DFT results

Hf3Co4Ge2Si2 (space group C2/m), Y substituting for Hf (6-fold site), 1 in 9 | BEEF-vdW (remark: doubtful: it includes the strain energy of another functional's geometry) | substitution energy: -0.22 eV
Hg<sub>5</sub>ZnS<sub>3</sub>Se<sub>3</sub> (space group No. 156), I dopant on a Se site (ISe) (site 1 of 3), 1 out of 9 | optB86b-vdW (remark: doubtful: it includes the strain energy of another functional's geometry) | substitution energy: -0.26 eV
wolframite-type InTaO<sub>4</sub>, Ge dopant on a Ta site (GeTa), 1 out of 4 | TPSS (remark: doubtful: it includes the strain energy of another functional's geometry) | substitution energy: 6.62 eV
InSiTe<sub>3</sub> (space group No. 162), Mg dopant on an In site (MgIn), 1 out of 6 | r2SCAN+D3(BJ) (remark: doubtful) | substitution energy: -0.49 eV